Simulation summary

* (-111)-oriented monoclinic HfO2 after surface hydroxylation (2.3 × 10¹⁴ terminal and 2.3 × 10¹⁴ bridging OH groups/cm²), N atom (in C4H11HfN2; bonded to 2 C and Hf, and to Hf of the surface; N-C 1.46 to 1.48 Å, N-Hf 2.15 Å, N-surface Hf 2.27 Å) of the adsorbed product of the step O-Hf(NMe2)3* → O-Hf(NMe2)(NMeCH2)* + HNMe2 (earlier: Hf(NMe2)4 binds at O-H and loses NMe2 as HNMe2), coverage 0.76 × 10¹⁴ cm⁻²: r2SCAN+rVV10 (remark: the product may have lower forms) vertical offset Δz from the highest non-H atom of the pre-adsorption surface 0.5 Å
* ruthenium (0001) bearing a complete H adlayer in the fcc positions, F atom (in C4HF6; bonded to C; F-C 1.34 Å; one of 4 alike) of reacted hexafluorobutadiene (turned into C4HF6 (with H from the slab, on Ru)), coverage 0.99 × 10¹⁴ cm⁻²: r2SCAN+rVV10 (remark: other products may be lower) vertical offset Δz from the highest non-H atom of the pre-adsorption surface 3.2 Å
* amorphous Al2O3 surface at a coverage of 7.2 F atoms per nm², C atom (bonded to O and Co; C-O 1.18 Å, C-Co 1.67 Å) of intact adsorbed CoCp(CO)2, coverage 0.90 × 10¹⁴ cm⁻²: r2SCAN+rVV10 (remark: one small patch, and a learned potential made the glass; the surface is metastable, as it has a lower form; a bond of the surface opens) vertical offset Δz from the highest non-H atom of the pre-adsorption surface 0.7 Å